Formula & System & Theory & Remark & Nuclear quadrupole coupling constant C_Q of ⁶⁷Zn [MHz] \\
\hline
InGaZnO$_4$ quenched into the amorphous state at 3 K ps⁻¹ & Zn atom (bonded to 4 O; 3.55 Å from the defect) at an O vacancy (charge +2; the missing O was bonded to 1 In, 1 Ga and 1 Zn; nearest metals Zn at 2.2 Å, Ga at 2.5 Å, In at 2.7 Å, Ga at 3.2 Å and In at 3.4 Å) & LAK on r2SCAN geometries & such values missed their lab check; a learned potential made the glass & 42.4 \\